Simulation summary

bare Ge(100), with buckled dimers (p(2×2)), surface Ge atom (bonded to 3 Ge, and to C and Al of the adsorbate; 0.4 Å below the adsorbate-free surface's top heavy atom) beside intact adsorbed AlMe3, coverage 0.78 per nm² by r²SCAN on r²SCAN+rVV10 geometries (remark: at best metastable, as a reacted form is lower) → Bader charge of Ge (ground state) 0.19 e, Bader charge of Ge (with the core hole, counting its charge) -0.08 e